Simulation summary

Ge3HfO8 [Immm, No. 71] (ε_[010] = -1.5%, uniaxial) was studied in GGA-PBE, where its cell volume per atom equals 10.6 A^3/atom.
Within GGA-PBE, Al8EuSr [Cmmm, No. 65] is found to have a maximum first-shell bond length around europium of 3.562 angstrom.
Within GGA-PBE, SiGe [Pmma] is found to have a cell volume per atom of 22.1 A^3/atom.
Al2In2P3Sb [Cmm2, No. 35] was studied in PET-OMAD-S (machine-learned potential), where its Debye characteristic temperature from elastic data equals 307.3 K.
BiNbSb2O10 [Pm] was studied in SevenNet-l3i5 (machine-learned potential), where its formation enthalpy equals -1.35 eV atom⁻¹.
Within GGA-PBEsol, Ge2Hf3 [P4/mbm, No. 127] is found to have a cell volume per atom of 18.4 A^3/atom.
Within MACE-MPA-0 (machine-learned potential), Mn5Pt2Re [Amm2, No. 38] is found to have a formation enthalpy of -0.16 eV atom⁻¹.
C5HfSi4 [P3m1, No. 156] was studied in GGA-PBEsol, where its directionally averaged hole effective mass (harmonic mean) equals 0.709 m_0.